{"formula": "gas-phase dissociative ionization e⁻ + Pt(CO)2(SMe2) → Pt(CO)(SMe2) + CO⁺ + 2 e⁻", "xc": "ωB97M-V//ωB97X-D3(BJ)", "remark": "not checked against measurements", "thermochemical onset at 0 K [eV]": 15.05}
{"formula": "the gas-phase dissociative ionization e⁻ + Al(iBu) → Al⁺ + iBu + 2 e⁻", "xc": "PBE0-D3(BJ)//ωB97X-D3(BJ)", "remark": "not checked against measurements", "thermochemical onset at 0 K [eV]": 8.78}
{"formula": "H⁻ + BH(NH2)⁺ ion-pair channel of gas-phase BH2(NH2) under electron impact", "xc": "ωB97M-V//ωB97X-D3(BJ)", "remark": "not checked against measurements", "thermochemical onset at 0 K [eV]": 10.57}
{"formula": "gas-phase electron-impact dissociative ionization TaCl4(NSi2H6) + e⁻ → Cl⁺ + TaCl3(NSi2H6) + 2e⁻", "xc": "PBE0-D3(BJ)//ωB97X-D3(BJ)", "remark": "not checked against measurements", "thermochemical onset at 0 K [eV]": 16.84}
{"formula": "O⁻ + SeOBr2⁺ ion-pair channel of gas-phase SeO2Br2 under electron impact", "xc": "PBE0-D3(BJ)//ωB97X-D3(BJ)", "remark": "not checked against measurements", "thermochemical onset at 0 K [eV]": 11.11}
{"formula": "gas-phase ion-pair formation e⁻ + SiMe(NH2)2 → SiMe(NH2)⁺ + NH2⁻ + e⁻", "xc": "ωB97M-V//ωB97X-D3(BJ)", "remark": "not checked against measurements", "thermochemical onset at 0 K [eV]": 9.94}
{"formula": "the gas-phase dissociative electron attachment e⁻ + ZrCp(NH2)3 → Zr(NH2)3⁻ + Cp", "xc": "r²SCAN-D4//ωB97X-D3(BJ)", "remark": "not checked against measurements", "thermochemical onset at 0 K [eV]": 3.89}
{"formula": "PbI + I⁻ channel of DEA to gaseous PbI2", "xc": "r²SCAN-D4//ωB97X-D3(BJ)", "remark": "not checked against measurements", "thermochemical onset at 0 K [eV]": -0.66}
{"formula": "gas-phase dissociative electron attachment e⁻ + SbMe3 → SbMe2 + CH3⁻", "xc": "CCSD(T)//ωB97X-D3(BJ)", "remark": "not checked against measurements", "thermochemical onset at 0 K [eV]": 2.44}
{"formula": "gas-phase dissociative ionization e⁻ + GeHMe2Cl → GeHMeCl⁺ + CH3 + 2 e⁻", "xc": "r²SCAN-D4//ωB97X-D3(BJ)", "remark": "not checked against measurements", "thermochemical onset at 0 K [eV]": 10.63}
{"formula": "gas-phase dissociative ionization e⁻ + PMe2(NHMe) → PMe(NHMe)⁺ + CH3 + 2 e⁻", "xc": "B2GP-PLYP-D3(BJ)//ωB97X-D3(BJ)", "remark": "not checked against measurements", "thermochemical onset at 0 K [eV]": 9.22}
{"formula": "electron-induced cleavage of a free Rh(CO)3(NO) molecule into neutral Rh(CO)2(NO), the CO⁺ fragment ion and 2 outgoing electrons", "xc": "ωB97M-V//ωB97X-D3(BJ)", "remark": "not checked against measurements", "thermochemical onset at 0 K [eV]": 15.02}
{"formula": "the gas-phase dissociative electron attachment e⁻ + SiBr2I2 → SiBr2I + I⁻", "xc": "CCSD(T)//ωB97X-D3(BJ)", "remark": "not checked against measurements", "thermochemical onset at 0 K [eV]": -0.08}
{"formula": "gas-phase ion-pair formation e⁻ + SiCl2(py) → SiCl(py)⁺ + Cl⁻ + e⁻", "case": "py: pyridine", "xc": "r²SCAN-D4//ωB97X-D3(BJ)", "remark": "not checked against measurements", "thermochemical onset at 0 K [eV]": 6.51}
{"formula": "gas-phase dissociative ionization e⁻ + SeMe(SiH3) → SeMe⁺ + SiH3 + 2 e⁻", "xc": "CCSD(T)//ωB97X-D3(BJ)", "remark": "not checked against measurements", "thermochemical onset at 0 K [eV]": 11.96}
{"formula": "the gas-phase ion-pair formation e⁻ + SnH2(NMe2) → SnH(NMe2)⁺ + H⁻ + e⁻", "xc": "CCSD(T)//ωB97X-D3(BJ)", "remark": "not checked against measurements", "thermochemical onset at 0 K [eV]": 8.56}